With SevenNet-0 (machine-learned potential), we obtain for the niobium cobalt germanide Nb2Co3Ge (P6_3/mmc, No. 194) a heat of formation of -0.33 eV/atom.
Calculations on Sr3HfFe2O9 (P4/mmm) with DFT-LDA (remark: doubtful: it includes the strain energy of another functional's geometry) yield a heat of formation of -2.92 eV/atom.
Calculations on Fe2NiPd intermetallic (P4/nmm, No. 129) with DFT-LDA yield a heat of formation of 0.03 eV/atom.
Calculations on LaPdPb2 intermetallic (Cmcm, No. 63) with r²SCAN+SOC yield a heat of formation of -0.63 eV/atom.